Computed values

Within DFT (PBEsol), AuAg₄Sb (P2/m) is found to have a volume per atom of 18.0 Å³/atom.